First-principles data

Q: What does LDA give for perovskite-phase KTaO3 ((001) film at -1% biaxial strain, space group P4mm, pseudocubic axes a ≤ b, single domain at 0 K and fixed strain) (remark: the same calculation in r2SCAN+rVV10 missed its lab check; functionals disagree on how polar it is; seems to include a switch that may be irreversible; the cell is polar, so this may be a frozen ferroelectric's response; the soft mode is very sensitive to the pseudopotentials)?
A: The cross-plane relative permittivity εr from the D–E chord between ±1 MV/cm is 195, the out-of-plane polarization change ΔP⊥ under a field of 1 MV/cm applied in the stiffer sense is 10.48 μC/cm2 and the ESD (1 MV/cm, field normal to film, stiffer sense) is 3.76 J/cm³.